First-principles data

compound, space group, case, method, remark, result
a 6-atom Rh cluster on β-Si3N4(10-10) with 4.5 NH2 and 4.5 NH per nm², -, unreacted with the surface, HSE06+D3(BJ)//r2SCAN+rVV10, the same calculation in r2SCAN+rVV10 missed its lab check; an atom lies within the surface; a lower flat form between the capping groups may have been missed, energy of the heaped or upright form less the flat-lying form -2.57 eV
reaction CN* → C* + N* on Si-terminated tetragonal WSi2(112), -, -, RPBE//rev-vdW-DF2, a much lower path may exist, activation barrier from the adsorbed reactant 2.65 eV
pristine Ru(0001), -, "butylphosphonic acid adsorbed, 1.01 nm² periodic slab model", rev-vdW-DF2//r2SCAN+rVV10, this method missed its lab check on desorption, molecular adsorption energy (negative if bound) -1.46 eV
InGaZnO₄ (amorphous), -, "O atom (bonded to 1 In and 2 Ga; 2.77 Å from the defect) at an O vacancy (charge 0; the missing O was bonded to 3 In and 1 Ga; nearest metals In at 1.7 Å, In at 2.2 Å, Ga at 2.2 Å, In at 2.3 Å and Ga at 3.5 Å)", DFT (r2SCAN), "such values missed their lab check; a learned potential made the glass; it may ionize in a larger cell; the sign means little, as η is near 1", quadrupole coupling C_Q of ¹⁷O -4.36 MHz; field-gradient asymmetry η 0.94
gas-phase reaction Al(C2H5)F2 → AlHF2 + C2H4, -, -, ωB97M-V//PBE0-D3(BJ), this method missed its lab check, reaction enthalpy at 298 K 126.6 kJ/mol
interstitial H near the interface of nitrided SiO2 on the polar faces of 4H-SiC, -, "1.9 Å into the amorphous SiO2 from interface 1, the Si face, (0001), of 4H-SiC against nitrided SiO2, bonded to 1 N at charge +1, bonded to 1 Si at charge -1", DFT (r2SCAN), one site in one model; the same calculation in HSE06 missed its lab check, effective correlation energy U (charge 0) -2.67 eV
pristine Co(0001), -, "reaction [C2H5O]* + MoO2Cl2 → Cl* + [C2H5O]MoO2Cl at a full inhibitor layer of ethanol (bound by EtOH → C2H5O* + ½ H2; 5.4 per nm²), 1.47 nm² periodic slab model", r2SCAN+rVV10, -, Bader charge of the reacting Co atom at the transition state 0.03 e; Bader charge of the reacting O atom at the transition state -1.14 e; Bader charge of the reacting Mo atom at the transition state 1.91 e; Bader charge of the reacting Cl atom at the transition state -0.59 e
gas-phase dissociative electron attachment e⁻ + NiH(acac) → Ni(acac)⁻ + H, -, acac: acetylacetonato, r2SCAN-D4//ωB97X-D3(BJ), not checked against measurements, thermochemical threshold energy at 0 K 2.02 eV
otherwise H-terminated Si(110), -, "band of the Si-H stretch of SiH bonded to three Si (4 modes per cell) at the reacting site after the step SiHCl3(g) → SiCl3* + H* (at two bonded surface atoms (bare Si and bare Si)), slab model with a cell area of 1.3 nm²", r2SCAN+rVV10, the product may have lower forms, harmonic wavenumber (intensity-weighted mean) 2173 cm-1; anharmonic wavenumber (Morse estimate) 2094 cm-1; harmonic wavenumber with D in place of H 1562 cm-1
"Ca,W-codoped polar orthorhombic Hf₀.₅Zr₀.₅O₂ (Pca2₁) with 6.25% Ca and 6.25% W on the cation sites", -, "no applied stress, random alloy modelled by one Hf₁₄Zr₁₄Ca₂W₂O₆₄ SQS, single-domain, axis convention: 1 the longest axis, 3 parallel to P on the fluorite-referenced branch", r2SCAN+rVV10, not checked against measurements, "piezoelectric constant d33 -2.6 pm/V; piezoelectric constant d31 -4.0 pm/V; piezoelectric constant d32 -2.2 pm/V; piezoelectric constant d15 -3.1 pm/V; piezoelectric constant d24 8.1 pm/V; piezoelectric constant d33,f of a clamped film (along c) -4.49 pm/V"
wurtzite BeO alloyed with Zn at 41.7% of the cation sites, -, "no applied stress, one SQS realization with cell contents Be₂₈Zn₂₀O₄₈", DFT-LDA, the same calculation in HSE06 missed its lab check, computed band gap (counting any defect levels) 3.09 eV
one W atom on free-standing graphene with a N-substituted C monovacancy (3 N atoms replacing the rim atoms), -, -, r2SCAN+rVV10, not checked against measurements; leaving the opening costs more; a lower state that displaces an atom of the sheet isn't counted, barrier to pass through the sheet from its deepest site 3.14 eV
hexagonal aluminum nitride (AlN), "P6₃mc, No. 186", "primary knock-on aluminum atom, WZ, PKA coordinated by 4 N, 192 atoms, 0 K, [0.91 -0.22 -0.69 -1] recoil, 48° to a PKA→bonded neighbor vector, impact parameter b = 0.9 Å for N 4.3 Å downrange", r2SCAN molecular dynamics, -, greatest kinetic energy of any other atom (after a recoil of 35.7 eV) 4.1 eV; greatest kinetic energy of any other atom (after a recoil of 39.1 eV) 4.9 eV; greatest kinetic energy of any other atom (after a recoil of 42.8 eV) 5.6 eV
amorphous In-Ga-Zn oxide (In:Ga:Zn = 1:2:1), -, "H atom (neighbours Ga at 1.58 Å (which has 3 O); nearest O at 2.69 and 2.72 Å) at an O vacancy holding one H (charge 0; as H on metal; the missing O was bonded to 3 In and 1 Ga; nearest metals Ga at 2.2 Å, In at 2.4 Å, In at 2.5 Å, In at 2.6 Å and Zn at 3.1 Å)", HSE06 on r2SCAN geometries, a learned potential made the glass; it may ionize in a larger cell; this form is never the stable one in HSE06, net s spin on the atom (in its PAW sphere) 0.004 electrons
the reaction cyclo[CCHCH2CH2CHCHCHCH]* → cyclo[CCHCH2CHCHCHCHCH]* + H* on Si-terminated IrSi(011) (axes b < a < c), -, -, rev-vdW-DF2, this method missed its lab check, activation barrier from the adsorbed reactant 1.15 eV
reaction of ScBr₃ with N₂H₄ to form Sc(NH₂NH)Br₂ and HBr in the gas phase, -, -, ωB97X-D3(BJ), -, H-Br distance (new bond in the second product) 1.42 Å; H-Br Mayer bond order (new bond in the second product) 0.99
amorphous phase of In-Ga-Zn-O with 2:2:1 cation stoichiometry, -, "12 non-hydroxyl O atoms (those within 4 Å of the defect) at interstitial H (charge -1; as a hydroxyl; nearest metals Zn at 2.5 Å, Ga at 2.5 Å, In at 2.8 Å, Zn at 2.8 Å and In at 3.0 Å)", DFT (r2SCAN), "not checked against measurements; a learned potential made the glass; metals trap two of the electrons, and in HSE06 such forms are almost never as stable as charge +1; without the cell's charged background, about 0.2 eV higher per unit of positive charge", mean initial-state O 1s binding-energy shift (relative to the same atoms without the defect) -0.03 eV
"methylated amorphous SiO2 (a model of SiOCH), with 2.8 Si-CH3 and 1.4 OH per nm²", -, "diethyl disulfide adsorbed, 1.45 nm² cell", transition-state theory on optB88-vdW//r2SCAN+rVV10, not checked against measurements; one patch of a glass that a learned potential made; the slab may have a lower form, Arrhenius activation energy of molecular desorption (250 °C) 0.84 eV; log10 of the rate constant of molecular desorption in s⁻¹ (150 °C) 7.0; log10 of the rate constant of molecular desorption in s⁻¹ (250 °C) 8.9; log10 of the rate constant of molecular desorption in s⁻¹ (350 °C) 10.2; log10 of the rate constant of molecular desorption in s⁻¹ (450 °C) 11.1
(11-21) TB in TaN (WC structure), -, -, LAK + Landauer transport, "the same calculation in r2SCAN missed its lab check on pure metals' clean boundaries; sensitive to the cell, as the crystal has few channels", specific resistance 41.1 fΩ m²; mean electron reflection probability 52.7 %; Landauer conductance per area 0.01281 ×10¹⁵ S/m²
bare monoclinic HfO2(001), -, "S atom (in C2H5S; bonded to C, and to 2 Hf of the surface) of reacted EtSH (split into C2H5S (on Hf) and H (on O)), coverage 0.95 per nm²", r2SCAN ΔSCF on r2SCAN+rVV10 geometries, "not checked against measurements; the surface is metastable, as it has a lower form; other products may be lower", core-level S 2p3/2 binding-energy shift (relative to S bonded to H and C in gaseous EtSH) -1.87 eV; initial-state part of the S 2p3/2 shift (relative to S bonded to H and C in gaseous EtSH) 0.27 eV; final-state (screening) part of the S 2p3/2 shift (relative to S bonded to H and C in gaseous EtSH) -2.14 eV
*SiHF → *SiH + *F on TaSi₂(10-12) (Si-terminated), -, -, rev-vdW-DF2, this method missed its lab check; the surface itself rearranges, activation barrier from the adsorbed reactant 0.65 eV
the intermediate in the aqueous cleavage of the Si-O bond of Si(OSiH3)2(OH)-OSiH3 (a cluster model of SiO2) by F⁻, -, "3 further explicit waters, etchant at 1 mol/L, associative path; at this point: adduct", B3LYP-D4/C-PCM, -, Si-O distance (bond to the leaving group) 1.760 Å; Si-F distance (new bond) 1.747 Å; angle between the new bond and the bond to the leaving group 178 degrees
pre-reaction complex of the gas-phase protolysis AlH(CH₃)₂ + CH₃OH → AlH(CH₃O)(CH₃) + CH₄, -, spin multiplicity 1, ωB97M-V//ωB97X-D3(BJ), not checked against measurements, enthalpy at 298 K relative to the separated reactants -83.3 kJ/mol
wurtzite AlN alloyed with Sc at 33.3% of the cation sites, -, "(0001) film, 0% epitaxial strain, one Al₃₂Sc₁₆N₄₈ SQS supercell", r2SCAN+rVV10, not checked against measurements, static permittivity perpendicular to c (at fixed strain) 9.41; static permittivity along c (at fixed strain) 12.93
isolated Al atom on TiN(111) capped with a complete layer of O on the lattice sites of the next N layer, -, unreacted with the surface, r2SCAN+rVV10, this method missed its lab check; an idealized termination, binding energy against the free atom (positive if bound) 3.73 eV
gas-phase ion-pair formation e⁻ + Ti(NMe2)2(OH)2 → Ti(NMe2)2(OH)⁺ + OH⁻ + e⁻, -, -, r2SCAN-D4//ωB97X-D3(BJ), not checked against measurements, thermochemical threshold energy at 0 K 9.10 eV
the reaction ring-C6* → chain-C6* on Ru/Si-terminated CsCl-type RuSi(110), -, "chain-C6: a chain of bare carbon atoms, ring-C6: a ring of bare carbon atoms", rev-vdW-DF2, -, C-C distance in the transition state (breaking bond) 2.17 Å; magnitude of the transition state's imaginary frequency (rigid slab) 462 cm-1; net Bader charge on the adsorbate in the transition state -3.38 e; zero-point correction to the forward barrier -0.08 eV
amorphous phase of In-Ga-Zn-O with 1:1:2 cation stoichiometry, -, "O atom (bonded to 1 Ga and 3 Zn; 3.00 Å from the defect) at interstitial H (charge -1; as a hydroxyl; nearest metals Zn at 2.5 Å, In at 2.6 Å, Zn at 2.6 Å, Zn at 2.9 Å and Zn at 3.0 Å)", DFT (r2SCAN), "not checked against measurements; a learned potential made the glass; it may ionize in a larger cell; metals trap two of the electrons, and in HSE06 such forms are almost never as stable as charge +1; includes a lasting rearrangement of the glass; without the cell's charged background, about 0.2 eV higher per unit of positive charge; with the core hole its sign may differ", initial-state O 1s binding-energy shift (relative to its element's mean in the defect-free film) -0.08 eV; initial-state O 1s binding-energy shift (relative to the same atom without the defect) 0.09 eV
gas-phase reaction P(SiH3)Cl2 → PCl2 + SiH3, -, -, ωB97M(2)//PBE0-D3(BJ), -, bond dissociation enthalpy at 298 K 256.4 kJ/mol
gas-phase dissociation MoCl5(SMe2)⁺ → MoCl4(SMe2)⁺ + Cl, -, -, ωB97M-V//ωB97X-D3(BJ), not checked against measurements; far from the other functionals; a ground state's spin is unsure, dissociation energy at 0 K 1.11 eV
perovskite SrTiO3 with 1 Sc for Ti and 1 F for O in 8 formula units, -, "lowest arrangement found, stress-free, space group Cm, pseudocubic axes a ≤ b ≤ c, single domain at 0 K and fixed strain", DFT-LDA, "the same calculation in r2SCAN+rVV10 missed its lab check; a very soft mode makes the permittivity uncertain along one axis; the cell is polar, so this may be a frozen ferroelectric's response; omits the quantum motion that keeps real SrTiO3 non-polar", mean static permittivity 290; static permittivity along a 169; static permittivity along b 351; static permittivity along c 351
gas-phase dissociative electron attachment e⁻ + SiPhF3 → SiF3⁻ + Ph, -, -, ωB97M-V//ωB97X-D3(BJ), not checked against measurements, thermochemical threshold energy at 0 K 2.23 eV